We ran LDA on a sheet of LaYTe6 (Amm2) (2 layers) and found that its D(E) averaged from about 0.2 eV below to about 0.2 eV above EF is 0.244 states/eV per atom.